DFT results

With PBE0@PBE, we obtain for Ca₂Cs₂Cl₅Br [Cmmm] a calculated E_g of 7.2 eV.
Measurements on unstrained LiTaO3 (R3c) find a band gap of 4.7 eV. Calculations on ferroelectric LiTaO3 [R3c] (-1.2% biaxial strain in the (11-20) plane) with LDA yield a calculated E_g of 3.8 eV.
With rev-vdW-DF2, we obtain for Hf2Si4C3Ge3 [P3m1] a calculated E_g of 0.0 eV.
With PBEsol, we obtain for Ga₂InSc₃N₆ [P3m1] (-3.6% biaxial (0001) strain at constant perpendicular cell length) a calculated E_g of 0.8 eV.
In the lab, SiO2 (phase not stated) shows a band gap of 9.0 eV (indirect). With HSE06, we obtain for SiO₂ [I4₁/amd] a calculated E_g of 7.8 eV.
With HSE06, we obtain for HgCdSeTe [Pmm2] (-4.5% biaxial strain in the (010) plane) a calculated E_g of 0.5 eV.
Calculations on a sheet of SnGeSSe (+2% uniaxial strain along a shortest lattice vector, other dimensions held) with PBEsol yield a calculated E_g of 1.1 eV.
Calculations on Ga₃InAs₂Sb₂ [Amm2] (ε_biax = +1.5% in the (010) plane) with r2SCAN yield a calculated E_g of 0.0 eV.
With PBE+D4, we obtain for a freestanding sheet of GaAl₂In₃Se₄Te₂ (+3% uniaxial strain along the shortest lattice vector, other dimensions fixed) a calculated E_g of 1.5 eV.
With HSE06, we obtain for FeB2N3 [R32] (no spin) a calculated E_g of 0.0 eV.
Calculations on Ni₃Pd₂PtSi₃ [Amm2] (+3.38% shear deformation between [010] and [001]) with r2SCAN+rVV10 yield a calculated E_g of 0.0 eV.
Calculations on Zn₂SrBaO₂S₂ [Amm2] (ε_biax = -0.75% in the (001) plane) with PBEsol yield a calculated E_g of 2.2 eV.
Calculations on SnCdS₂ [R3m] (uniaxial [11̄00] strain of +1.5%, laterally clamped) with PBE0@PBE yield a calculated E_g of 1.1 eV.
Experiment gives CrO3 (Ama2) an optical gap of 2.0 eV (crystalline). With PBE+D3(BJ), we obtain for CrO3 [Ama2] a calculated E_g of 1.9 eV.
Calculations on W₂SSe₃ [P6̄m2] (uniaxial [112̄0] strain of -3%, laterally clamped) with HSE06@PBE yield a calculated E_g of 1.0 eV.
With B3LYP, we obtain for Ga₃NAs₂ [I4̄m2] a calculated E_g of 0.0 eV.
When SnCdP2 (I-42d) is measured, the band gap is 1.17 eV (chalcopyrite, direct, lowest interband transition A). With B3PW91, we obtain for chalcopyrite SnCdP₂ a calculated E_g of 1.5 eV.
Calculations on PbF₄ [I4/mmm] (lattice fixed to that of SnF₄) with LDA yield a calculated E_g of 1.9 eV.
With PBE, we obtain for PbSn₂Si₅ [Cmm2] a calculated E_g of 0.0 eV.
Experimentally, unstrained GaN (P63mc) has a band gap of 3.3 eV (298 K). With HSE06@PBE, we obtain for wurtzite GaN [P63mc] (+3.6% biaxial strain in the (11-20) plane) a calculated E_g of 2.5 eV.
Calculations on ZnCdMg₂O₄ [P4/mmm] (ε_biax = -2% in the (110) plane) with LAK yield a calculated E_g of 1.1 eV.
In the lab, NiKF3 (Pm-3m) shows a band gap of 6.2 eV (cubic perovskite, approximate value). With HSE06, we obtain for cubic perovskite NiKF₃ a calculated E_g of 6.2 eV.
With PBEsol, we obtain for Ti₂N₂O [Cc] a calculated E_g of 1.4 eV.
Calculations on PbFCl-type BaFCl (ε_biax = +1.6% in the (001) plane) with HSE06@PBE yield a calculated E_g of 6.9 eV.